DFT results

ZrNi2In5 in I4/mmm | DFT (PBEsol) | average DOS within approximately ±0.2 eV of the Fermi level 0.368 states/eV per atom | Voigt–Reuss–Hill shear modulus 49.94 GPa | VRH Young's modulus 128.9 GPa | elastic stiffness coefficient c11 163.9 GPa | elastic stiffness coefficient c12 66.09 GPa | elastic stiffness coefficient c13 77.41 GPa
Sr4Sb2N, thin film exposing the (100) face, thickness ≈ 10 Å, indices referred to the ordered cell, As substituted for the outermost Sb | HSE06 hybrid DFT | average DOS within approximately ±0.2 eV of the Fermi level 0.887 states/eV per atom
(110)-oriented Sr2MgZn surface in P4/mmm, 13.7 Å slab | DFT (PBEsol) | average DOS within approximately ±0.2 eV of the Fermi level 0.830 states/eV per atom
Ag2CuIn4 in C2/m | DFT (PBEsol) | average DOS within approximately ±0.2 eV of the Fermi level 0.370 states/eV per atom
Co5Ni in P-62m | r²SCAN+rVV10 | average DOS within approximately ±0.2 eV of the Fermi level 0.789 states/eV per atom | near-EF spin polarization -66.45 % | largest single-site spin moment (m_max) 1.863 μB
(11-20)-oriented PtNi3 surface in R-3m, 6.5 Å slab | r2SCAN meta-GGA | average DOS within approximately ±0.2 eV of the Fermi level 1.128 states/eV per atom | near-EF spin polarization -70.17 % | largest single-site spin moment (m_max) 0.988 μB
La2PdCuGe2 in P-6m2 | TASK | average DOS within approximately ±0.2 eV of the Fermi level 0.367 states/eV per atom
(001)-oriented La2Au surface in Pnma, 14.1 Å slab | HSE06 hybrid DFT | average DOS within approximately ±0.2 eV of the Fermi level 0.809 states/eV per atom